We ran r2SCAN with HSE06 band edges on Er on Ge's site in Er2Ge2O7 (P41212) (in the growth that favours it most) (remark: further charges may be stable) and found that its defect formation energy at the valence band maximum (q = 0) is 2.60 eV and its defect formation energy at the valence band maximum (q = -1) is 4.76 eV.